{"compound": "the reaction Me-amd* + HCOOH* → HMe-amd* + HCOO* on Rh(111)", "system": "HMe-amd: N,N'-dimethylacetamidine, Me-amd: N,N'-dimethylacetamidinate", "method": "rev-vdW-DF2", "TS O···H distance (bond cleavage) [Å]": 1.17, "N-H bond length in the transition state (forming bond) [Å]": 1.37, "ν_imag of the transition state (magnitude, slab frozen) [cm-1]": 750, "transition-state net Bader charge of the adsorbate [e]": -0.38, "ZPVE correction to the forward barrier height [eV]": -0.07}
{"compound": "hydrogenation of the surface acac ligand to Hacac* by H2O*, leaving OH*, on Mo(111)", "system": "Hacac: acetylacetone (enol), acac: acetylacetonate", "method": "rev-vdW-DF2", "TS O···H distance (bond cleavage) [Å]": 1.30, "O-H bond length in the transition state (forming bond) [Å]": 1.15, "ν_imag of the transition state (magnitude, slab frozen) [cm-1]": 406, "transition-state net Bader charge of the adsorbate [e]": -1.54, "ZPVE correction to the forward barrier height [eV]": -0.07}
{"compound": "surface reaction CH3CH(CH3)OH* → CH3CH(CH3)O* + H* on the Al-terminated γ-TiAl(110) surface", "method": "rev-vdW-DF2", "TS O···H distance (bond cleavage) [Å]": 1.31, "ν_imag of the transition state (magnitude, slab frozen) [cm-1]": 1275, "transition-state net Bader charge of the adsorbate [e]": -0.79, "ZPVE correction to the forward barrier height [eV]": -0.20}
{"compound": "CH3C(CH)OH(a) → CH3C(CH)O(a) + H(a) on NiSi(111)-Ni/Si", "method": "rev-vdW-DF2", "TS O···H distance (bond cleavage) [Å]": 1.28, "ν_imag of the transition state (magnitude, slab frozen) [cm-1]": 1222, "transition-state net Bader charge of the adsorbate [e]": -1.96, "ZPVE correction to the forward barrier height [eV]": -0.18}
{"compound": "*CH3CH(CH3)OH → *CH3CH(CH3)O + *H over W(110)", "method": "rev-vdW-DF2", "TS O···H distance (bond cleavage) [Å]": 1.20, "ν_imag of the transition state (magnitude, slab frozen) [cm-1]": 1235, "transition-state net Bader charge of the adsorbate [e]": -0.34, "ZPVE correction to the forward barrier height [eV]": -0.17}
{"compound": "reaction of adsorbed H2O with adsorbed I to form adsorbed HI and adsorbed OH on the Si-terminated (10-12) facet of TaSi2", "method": "rev-vdW-DF2", "TS O···H distance (bond cleavage) [Å]": 1.37, "H-I bond length in the transition state (forming bond) [Å]": 1.80, "ν_imag of the transition state (magnitude, slab frozen) [cm-1]": 462, "transition-state net Bader charge of the adsorbate [e]": -0.66, "ZPVE correction to the forward barrier height [eV]": -0.15}
{"compound": "*HCOOH → *HCOO + *H over Ni(111)", "method": "rev-vdW-DF2", "TS O···H distance (bond cleavage) [Å]": 1.48, "ν_imag of the transition state (magnitude, slab frozen) [cm-1]": 846, "transition-state net Bader charge of the adsorbate [e]": -0.45, "ZPVE correction to the forward barrier height [eV]": -0.19}
{"compound": "Langmuir–Hinshelwood step HCOOH* + O* → HCOO* + OH* on the (0001) surface of Ru precovered with 11.8 O per nm²", "system": "surface cell area 1.02 nm²", "method": "rev-vdW-DF2", "TS O···H distance (bond cleavage) [Å]": 1.32, "H-O bond length in the transition state (forming bond) [Å]": 1.13, "ν_imag of the transition state (magnitude, slab frozen) [cm-1]": 354, "transition-state net Bader charge of the adsorbate [e]": -0.84, "ZPVE correction to the forward barrier height [eV]": -0.12}
{"compound": "OH* → H* + O* on N/Ti-terminated TiN(100)", "method": "rev-vdW-DF2", "TS O···H distance (bond cleavage) [Å]": 1.34, "ν_imag of the transition state (magnitude, slab frozen) [cm-1]": 1243, "transition-state net Bader charge of the adsorbate [e]": -0.55, "ZPVE correction to the forward barrier height [eV]": -0.09}
{"compound": "the reaction CH3OH* + Cl* → CH3O* + HCl* on Ir(111)", "method": "rev-vdW-DF2", "TS O···H distance (bond cleavage) [Å]": 3.49, "H-Cl bond length in the transition state (forming bond) [Å]": 1.31, "ν_imag of the transition state (magnitude, slab frozen) [cm-1]": 140, "transition-state net Bader charge of the adsorbate [e]": -0.27, "ZPVE correction to the forward barrier height [eV]": -0.17}
{"compound": "the reaction acac* + CH3OH* → Hacac* + CH3O* on Co(0001)", "system": "Hacac: acetylacetone (enol), acac: acetylacetonate", "method": "rev-vdW-DF2", "TS O···H distance (bond cleavage) [Å]": 1.37, "O-H bond length in the transition state (forming bond) [Å]": 1.09, "ν_imag of the transition state (magnitude, slab frozen) [cm-1]": 105, "transition-state net Bader charge of the adsorbate [e]": -1.25, "ZPVE correction to the forward barrier height [eV]": -0.07}
{"compound": "the reaction COH* → CO* + H* on Al-terminated Al3Ti(110)", "method": "rev-vdW-DF2", "TS O···H distance (bond cleavage) [Å]": 1.35, "ν_imag of the transition state (magnitude, slab frozen) [cm-1]": 1353, "transition-state net Bader charge of the adsorbate [e]": -2.36, "ZPVE correction to the forward barrier height [eV]": -0.18}
{"compound": "*CH3C(CH3)OH → *CH3C(CH3)O + *H over Cu(111)", "method": "rev-vdW-DF2", "TS O···H distance (bond cleavage) [Å]": 1.26, "ν_imag of the transition state (magnitude, slab frozen) [cm-1]": 1137, "transition-state net Bader charge of the adsorbate [e]": 0.20, "ZPVE correction to the forward barrier height [eV]": -0.23}
{"compound": "the reaction CH3OH* → CH3O* + H* on Al/Sc-terminated Al3Sc(111)", "method": "rev-vdW-DF2", "TS O···H distance (bond cleavage) [Å]": 1.33, "ν_imag of the transition state (magnitude, slab frozen) [cm-1]": 1252, "transition-state net Bader charge of the adsorbate [e]": -0.73, "ZPVE correction to the forward barrier height [eV]": -0.20}
{"compound": "the reaction H2O* + Cl* → HCl* + OH* on Si-terminated hexagonal MoSi2(10-11)", "method": "rev-vdW-DF2", "TS O···H distance (bond cleavage) [Å]": 1.33, "H-Cl bond length in the transition state (forming bond) [Å]": 1.48, "ν_imag of the transition state (magnitude, slab frozen) [cm-1]": 267, "transition-state net Bader charge of the adsorbate [e]": -0.75, "ZPVE correction to the forward barrier height [eV]": -0.12}
{"compound": "step H2O* + Cl* → HCl* + OH* on the Ru/Si-terminated (110) facet of RuSi in the CsCl structure", "method": "rev-vdW-DF2", "TS O···H distance (bond cleavage) [Å]": 2.61, "H-Cl bond length in the transition state (forming bond) [Å]": 1.30, "ν_imag of the transition state (magnitude, slab frozen) [cm-1]": 229, "transition-state net Bader charge of the adsorbate [e]": -0.83, "ZPVE correction to the forward barrier height [eV]": -0.12}